First-principles data

r2SCAN meta-GGA run on Cu₅Pt₆Fe (Immm) finished: elastic constant C11 = 293 GPa, elastic constant C12 = 189 GPa, elastic constant C13 = 184 GPa, elastic constant C22 = 242 GPa, elastic constant C23 = 187 GPa, elastic constant C33 = 298 GPa
r2SCAN meta-GGA run on Rh₄ScY₃ (P4/mmm) finished: spectral width of the indefinite-permittivity range = 0.00 eV, interband ε2 averaged over 800–2500 nm = 33
r2SCAN meta-GGA run on Al₂Fe₃Si₃ (P1̄) finished: electron effective mass me* at 28° from a = 1.8 m_0, electron effective mass at 7° from the c axis = 4.4 m_0, electron effective mass at 15° from the normal to the ac plane = 9.2 m_0
r2SCAN+rVV10 run on ZrSbSe₄ (C2/m) finished: density of states at the Fermi level with spin-orbit coupling = 0.36 per eV per atom